According to hybrid DFT (HSE06), PdRbCsH$_{4}$ (P-4n2, no. 118) (remark: doubtful: it includes the strain energy of another functional's geometry) has a mixing enthalpy with respect to P42/mnm Cs$_{2}$PdH$_{4}$ and P42/mnm Rb$_{2}$PdH$_{4}$ of 5.902 meV/atom.